VASP (PBEsol with hybrid band edges) gives CuI, doped with 10^20.7 cm⁻³ Li, grown at 150 °C with anion share 0.85 a log₁₀(p/cm⁻³) of 18.61, an acceptor level measured from the valence-band edge of 0.150 eV, a log₁₀ of the concentration of compensating charges in cm⁻³ of 15.49, a log₁₀(solubility/cm⁻³) of 21.03 and a supersaturation (μ − μ_sat) of -0.0280 eV. r²SCAN gives HfCoGa5 [P4/nmm] a maximum local magnetic moment of 1.01 μ_B, a net magnetization of 0.08 T, a magnitude of the spin polarization at the Fermi level of 5 % and an energy change from FM to the most stable non-FM ordering of 15 meV per magnetic atom.